DFT results

formula & space group & method & remark & magnetic moment per atom [μB per atom] \\
\hline
CaEu4Br4F6 & I4mm & r2SCAN & the magnetic order is undecided & 1.9 \\